[PET-OMAD-S (machine-learned potential)] zinc-blende HgSe [F-43m]: E_form = -0.2 eV per atom; vs experiment: formation enthalpy = -58.6 kJ/mol, or -0.304 eV/atom (sphalerite)